Computed values

| Crystal | Symmetry | Method | Result |
|---|---|---|---|
| Fe3Pa(BO3)4 | P1 | HSE | calculated least direct gap 1.47 eV; calculated band gap with spin-orbit coupling 1.20 eV |
| K2SrPuO4 | P2/m | r2SCAN shifted to the HSE06 gap | onset of direct absorption at 1 per μm 3.49 eV; calculated onset above band gap 0.13 eV; onset of direct absorption at 10 per μm 5.25 eV; direct absorption at 589 nm 0.00 per μm; efficiency of an ideal solar cell 0.5 μm thick by direct absorption 1.1 % |
| Y2Si | Cmcm | r²SCAN | mean interband ε2 from 800 to 2500 nm 27 |
| tetragonal YPt2Au | P4/mmm | r²SCAN | nearest neighbours (Pt–Au) 2.91 Å; nearest neighbours (Y–Pt) 2.91 Å |
| monoclinic C2H8I2N4S2 | C2/c | r2SCAN+rVV10 | electron density of states mass 4.5 m_e; effective density of conduction states at 300 K 2.4e+20 per cm³; distance to the next conduction band 0.00 eV; hole mass 1.9 m_e; hole density of states mass 2.3 m_e; effective density of valence states at 300 K 8.5e+19 per cm³ |
| monoclinic Ca6Pd3Pt | P21/m | r²SCAN | states at the Fermi level 0.39 per eV per atom |
| tetragonal SrNiGa | P4/nmm | r²SCAN | interband ε2 (3 eV) 5.7; interband ε2 (5 eV) 3.3 |
| orthorhombic Ca2SnSe3 | Immm | r2SCAN+rVV10 | mean Bader charge (Ca) 1.50 e; mean Bader charge (Sn) 0.95 e; mean Bader charge (Se) -1.31 e |
| tetragonal La2Cu4AlSn3 | P-4m2 | r²SCAN | reflectance (450 nm) 47 %; reflectance (550 nm) 51 %; reflectance (633 nm) 50 %; reflectance (650 nm) 50 % |
| monoclinic C3H14Cl5N | Cc | r2SCAN+rVV10 | electrons per atom (filled shells, C 2p) 3.2; band centre from the valence band top (filled shells, C 2p) -3.65 eV; electrons per atom (filled shells, H 1s) 0.7; band centre from the valence band top (filled shells, H 1s) -4.74 eV; electrons per atom (filled shells, N 2p) 3.8; band centre from the valence band top (filled shells, N 2p) -7.05 eV |
| triclinic CsK2TiBr6 | P1 | r2SCAN+U+rVV10 | effective density of valence states at 300 K 5.2e+20 per cm³; distance to the next valence band of its spin 1.01 eV; distance to the valence top of the other spin 1.07 eV |
| tetragonal La2CuZnAs2O2 | P-4m2 | r²SCAN | colour CIELAB (L*) 57; colour CIELAB (a*) -1; colour CIELAB (b*) -8; colour CIELAB (C*) 8 |